## cubic Y₂O₃, Fe dopant on an Y site, Y site with O coordination number 6 and average bond distance 2.28 Å, supercell moment 5 μB for charge 0, 4 μB for charge -1
HSE06 hybrid DFT results
remark: the host also self-traps holes; such energies were too low in their lab check
Eem^vert (h⁺ capture, initial q = -1): 2.06 eV
E_abs for hole photoemission to the valence band from q = 0 (vertical): 4.52 eV

## monoclinic InGaZnO₄ [P2/m, No. 10], N–vacancy defect pair (N_{O}–Va_{Zn}), cation-ordered structure, O site coordinated by 2 Ga + 2 Zn, average distance 1.99 Å, total magnetic moment 1 μB for q = +2 and 2 μB for q = +1, metastable configuration for q = +2
HISS results
remark: the same atoms are lower as another defect; such values missed their lab check
vertical transition energy for radiative electron capture, initial charge state +2: 0.24 eV
E_abs for hole photoemission to the valence band from q = +2 (vertical): 3.80 eV